DFT results

formula	space group	case	method	remark	theoretical energy band gap [eV]	observed
LaZnPO(1 0 0) surface	P4/nmm	film thickness 6.0 Å	N12-SX	-	1.35	bulk LaZnPO (P4/nmm): band gap = 1.5 eV (approximate)
CsSr2BiO5	Immm	-	GW (G₀W₀@r2SCAN)	-	3.02	-
La4GeP2	Cmcm	(110) surface, 8.1 Å film	HSEsol	-	0.00	-
Ca4MoW2SeO16	P2	-	r2SCAN meta-GGA	-	4.02	-
CuGe(11-20) surface	P63/mmc	film thickness 11.3 Å	HSE06 hybrid DFT	-	0.00	-
NbWMo2	Immm	-	HISS	-	0.00	-
LiGaSi2O6 clinopyroxene(0 0 1) surface	C2/c	film thickness 9.9 Å	HISS	-	5.09	-
HfTi2C2(11-20) surface	R-3m	film thickness 9.4 Å	HSE06 hybrid DFT	-	0.00	-
Ta4AlGe	I422	(100) surface, 6.2 Å film	r2SCAN meta-GGA	-	0.00	-
MgSi2O5(0 0 1) surface	Cmcm	film thickness 4.8 Å	MS0	-	3.51	-
MgAg2Cu	Fmmm	-	HSE06 hybrid DFT	-	0.00	-
Ba2Ga3Al4Si	P-4m2	-	HSE06 hybrid DFT	-	0.00	-
Hf3SiN	-	(110) film, about 10 Å thick (on the ordered crystal's own axes), with Ti for the outermost Hf	vdW-DF2	-	0.00	-
2H-SnS2	P-3m1	-	r2SCAN+D3(BJ)-ATM+SOC	-	1.82	band gap = 2.2 eV (n-type)
BaZnO2	Pnma	-	HSE06 hybrid DFT	-	3.91	-
Ag5Al	-	(10-10) slab, approximately 9 Å in thickness, {11-20}-oriented in the parent hexagonal frame, copper in place of the outermost silver	HSE06 hybrid DFT	-	0.00	-
VNiGe(0 0 1) surface	P21/m	film thickness 6.7 Å	TM	-	0.00	-
NbSn2PtS8	P2/m	-	vdW-DF2	-	0.00	-
SrCaHgAs2	Cmc21	(110) surface, 12.7 Å film	HSE12s	-	1.05	-
CaMgTi4O8	Amm2	-	HSE06 hybrid DFT	doubtful	0.81	-
ZrTi2Co2Si3	Cmcm	-	DFT (PBEsol)	-	0.00	-
ordered Ba2Sn0.25Ge0.75P2	P1	-	HSE06 hybrid DFT	-	0.95	-
Sr3MgC8	Cm	-	HSE12s	-	3.76	-
Mn2CoAl2B2	Cmmm	-	HSE06 hybrid DFT	-	0.00	-